Simulation summary

tetragonal intermetallic WPt4 (I4/m) by vdW-DF-C09 -> density of electronic states g(E) within roughly 0.2 eV on either side of the Fermi level 0.855 states/eV per atom
rhombohedral intermetallic Ti2VMo2 (R-3m), at a pressure of 6 GPa by HSE12s -> density of electronic states g(E) within roughly 0.2 eV on either side of the Fermi level 0.987 states/eV per atom
hexagonal ruthenium boride (Ru2B3) (P6_3/mmc), +3.38% shear, axes [11-20] and [0001] by revTPSS -> density of electronic states g(E) within roughly 0.2 eV on either side of the Fermi level 0.204 states/eV per atom
cubic intermetallic MoCr4Al (F-43m), -0.75% uniaxial strain parallel to [110] by MS1 -> density of electronic states g(E) within roughly 0.2 eV on either side of the Fermi level 0.516 states/eV per atom, energy difference ΔE with respect to the unstrained lattice 0.624 meV per atom, uniaxial tensile stress (negative in compression) -2.097 GPa
monoclinic BrInTe (C2/m), using the RhTeBr cell parameters by TPSS -> density of electronic states g(E) within roughly 0.2 eV on either side of the Fermi level 0.129 states/eV per atom
orthorhombic scandium copper oxide (Sc3CuO) (Cmcm), +2% uniaxial strain parallel to [100] by OFR2 -> density of electronic states g(E) within roughly 0.2 eV on either side of the Fermi level 0.880 states/eV per atom
KGdRu2O6 (P4/mmm) by PBEsol -> density of electronic states g(E) within roughly 0.2 eV on either side of the Fermi level 0.660 states/eV per atom, degree of spin polarisation around EF 7.30 %
rhombohedral B4GaNP4 (R3m) by PBEsol -> density of electronic states g(E) within roughly 0.2 eV on either side of the Fermi level 0.167 states/eV per atom